Simulation summary

crystal & system & theory & length of the new P-Sn bond in the product [Å] \\
\hline
Cl-terminated Ge(001)-(2×1) & reaction PH3(g) + Cl* → PH2* + HCl(g) (exchange with a surface group; the two bonds swap partners) at a surface Sn atom next to Ge, 2.56 nm² cell & r2SCAN+rVV10 & 2.51 \\